GaAl3Sb3As in Amm2; DFT-r2SCAN; ΔH_mix relative to GaAl3As4 (Amm2) and GaAl3Sb4 (Amm2): 42.57 meV/atom